Formula; Symmetry; System; Functional; Remark; Result
lead aluminum niobium oxide Pb₂AlNbO₆; P4/mmm; -; GGA-PBEsol; -; cell volume per atom 12.1 Å3/atom
SnGeSi4N8; Pm; +1.6% biaxial strain in the (001) plane; GGA-PBE; -; "hole effective mass (harmonic mean over directions) 1.273 mₑ; mean in-plane stress (negative in compression) 4.986 GPa"
delta2-MoN; -; (101̄0) plane strained biaxially by -2.4%; r²SCAN; -; "DOS near E_F (about ±0.2 eV) 0.430 states/eV per atom; ⟨v_F⟩ 7.445 10⁵ m/s"
lanthanum cobalt copper silicide LaCoCuSi₂; I4̄m2; -; GGA-PBEsol; -; E_f -0.64 eV/atom
lead tin titanium oxide Pb₂SnTiO₆; Pmm2; -; GGA-PBEsol; -; electron effective mass m* 0.59 mₑ
Ga6AsSb5; Cm; +2.25% shear strain between [001] and [010]; GGA-PBE; -; "E_strain 0.939 meV atom⁻¹; τ 0.477 GPa"
zirconium sulfide ZrS₂; Fm3̄m; -; GGA-PBEsol; doubtful; DOS near E_F (about ±0.2 eV) 0.200 states/eV per atom
hafnium tin oxide HfSn₃O₈; P4̄2m; -; GGA-PBEsol; -; E_f -2.08 eV/atom
gallium scandium nitride GaSc₂N₃; P3̄m1; -; PET-MAD-S 1.6+D3(BJ) (machine-learned potential); -; "Voigt–Reuss–Hill shear modulus 130.6 GPa; E_VRH 328.4 GPa; C11 446.3 GPa; C12 138.4 GPa; C13 105.5 GPa; C33 439.8 GPa"
Hf4Sn2SiGeO16; P-4m2; +1.6% uniaxial strain along [110], other dimensions held; GGA-PBEsol; -; "E_strain 2.202 meV atom⁻¹; σ (uniaxial, tension positive) 3.935 GPa"
Ta₄NbWCN₅; Pm; -; GGA-PBE; -; "minimum first-shell distance around W 2.014 angstrom; longest W bond length in the first coordination shell 2.027 angstrom"
bismuth niobium selenide BiNbSe₄; P6̄m2; (0001) plane strained biaxially by -3.6%; LDA; -; calculated energy band gap 0.00 eV
InGaBSb₃; Cm; uniaxial strain ∥ [010]: -1%; PET-OMat-S (machine-learned potential); -; cell volume per atom 27.4 Å3/atom
Hf3Nb2Cr3N8; Pm; -; GGA-PBEsol; -; "minimum first-shell distance around Cr 2.061 angstrom; longest Cr bond length in the first coordination shell 2.203 angstrom"
Lu₂Ge₂O₅; P3̄m1; -; GGA-PBE; -; "a 3.402 angstrom; crystallographic density D_x 6.973 g cm⁻³; average nearest-neighbor distance 2.272 angstrom; minimum first-shell distance around Ge 2.399 angstrom; longest Ge bond length in the first coordination shell 2.425 angstrom"
ordered Mg₀.₅Zn₀.₅O; P3m1; uniaxial strain ∥ [112̄0]: -0.75%; GGA-PBE; -; "hole effective mass (harmonic mean over directions) 0.890 mₑ; E_strain 0.288 meV atom⁻¹; σ (uniaxial, tension positive) -0.918 GPa"
HfZrN2; P-1; -; GGA-PBEsol; -; DOS near E_F (about ±0.4 eV) 0.254 states/eV per atom
aluminum tantalum oxide AlTaO₄; I4₁/amd; -; r²SCAN; -; "C33 463.5 GPa; C44 88.69 GPa; Poisson's ratio (Voigt–Reuss–Hill average) 0.329; isotropic aggregate V_P 7.524 km/s; shear sound speed (polycrystalline) 3.799 km/s; θ_D^el 577.8 K"
Zn2STe; P-4m2; -2% biaxial strain in the (001) plane; PET-OMAD-S (machine-learned potential); -; cell volume per atom 23.0 Å3/atom
γ-TiCu; P4/nmm; -; MACE-MPA-0 (machine-learned potential); -; energy relative to the P6̄m2 phase -245.7 meV atom⁻¹
scandium titanium oxide ScTi₃O₄; Cmmm; -; GGA-PBEsol; -; calculated energy band gap 0.00 eV
ordered ScIn₀.₅Ga₀.₅O₃; R3̄; ordered R3̄ structure with 0% unlike-atom pairs; MACE-MPA-0 (machine-learned potential); -; cell volume per atom 11.8 Å3/atom
HfNbN2; P-6m2; -; GGA-PBE; -; "DOS near E_F (about ±0.2 eV) 0.414 states/eV per atom; ⟨v_F⟩ 3.569 10⁵ m/s; Voigt–Reuss–Hill shear modulus 170.1 GPa; E_VRH 422.0 GPa; C11 504.6 GPa; C12 167.2 GPa"
intermetallic Hf₂Pd; I4/mmm; -; r2SCAN+rVV10; -; "DOS near E_F (about ±0.2 eV) 0.579 states/eV per atom; ⟨v_F⟩ 5.056 10⁵ m/s; Voigt–Reuss–Hill shear modulus 60.58 GPa; E_VRH 160.1 GPa; C11 246.9 GPa; C12 94.16 GPa"